Computed values

compound; space group; method; mean density of states in a window of roughly ±0.4 eV centred on EF [states/eV per atom]
Ge1 Mg1 Rh4 Zn2; P4/mmm, No. 123; HSE12s; 0.245